Calculated properties

| compound | case | theory | remark | infrared intensity (per cell, field normal to the surface) [km/mol] |
|---|---|---|---|---|
| α-cristobalite SiO2(101) with a single-silanol density of 4.9 nm⁻² | band of the Si-O stretch of O bonded to La and Si (the higher in wavenumber of 2 such; one mode per cell) at the reacting site after the step La-O-H* + Hf(NMe2)4 → La-O-Hf(NMe2)3* + HNMe2 (earlier: LaCp3 binds at O-H and loses Cp as CpH, then H2O replaces the grafted group's Cp with OH, releasing CpH (twice)), 1.6 nm² cell | r²SCAN+rVV10 | not checked against measurements; other bonds also changed, which the equation doesn't show; the product may have lower forms | 210 |